First-principles data

1. a free-standing (101) film of 5 cation layers cut from tetragonal (P42/nmc) HfO2, indexed on a 3.6 × 3.6 × 5.2 Å cell, with 4 × (O added as a peroxide) on each face per 45 Å² cell: r²SCAN+rVV10 (remark: not checked against measurements; the film left that phase as it relaxed, and what it became depends on the search) mean bond length of peroxide O bound to 3 cations (at the face with the higher vacuum level) 2.17 Å, mean Bader charge of peroxide O bound to 3 cations (at the face with the higher vacuum level) -0.79 e